Computed values

| Crystal | Symmetry | System | Functional | Remark | Result |
|---|---|---|---|---|---|
| Sr2AgMg | P4/mmm | - | GGA-PBEsol | doubtful | ⟨v$_{F}$⟩ 3.985 10⁵ m/s; c-axis Drude plasma frequency 4.169 eV |
| tetragonal SrMgAu$_{2}$ | P4/mmm | on the lattice of CaMgAu2 | r²SCAN | doubtful | ⟨v$_{F}$⟩ 7.124 10⁵ m/s |
| AgIn | P4/nmm | - | GGA-PBEsol | doubtful | ⟨v$_{F}$⟩ 10.34 10⁵ m/s |
| 1T-PdSe$_{2}$ | - | at 5 GPa | rev-vdW-DF2 | doubtful | ⟨v$_{F}$⟩ 5.737 10⁵ m/s |
| tetragonal MgCuPd$_{2}$ | P4/mmm | - | rSCAN | - | ⟨v$_{F}$⟩ 7.955 10⁵ m/s |
| trigonal RhAuSn$_{2}$ | P$\bar{3}$m1 | - | LDA | doubtful | ⟨v$_{F}$⟩ 8.504 10⁵ m/s |
| ZrGa2 | P6/mmm | - | GGA-PBEsol | doubtful | ⟨v$_{F}$⟩ 4.832 10⁵ m/s |
| cubic Ca$_{2}$AuPd | Fm$\bar{3}$m | - | GGA-PBEsol | doubtful | ⟨v$_{F}$⟩ 6.876 10⁵ m/s |
| orthorhombic LaCaNiCu | Amm2 | - | v2-sregTM | doubtful | ⟨v$_{F}$⟩ 3.339 10⁵ m/s |
| tetragonal SrAlLaIn | P4mm | - | SCAN+rVV10 | doubtful | ⟨v$_{F}$⟩ 4.891 10⁵ m/s |
| trigonal VNb$_{2}$ | P$\bar{3}$m1 | - | AM05 | doubtful | ⟨v$_{F}$⟩ 2.931 10⁵ m/s |
| tetragonal MgScSi$_{2}$ | P4/mmm | on the lattice of MgScGe2 | r²SCAN | doubtful | ⟨v$_{F}$⟩ 6.373 10⁵ m/s |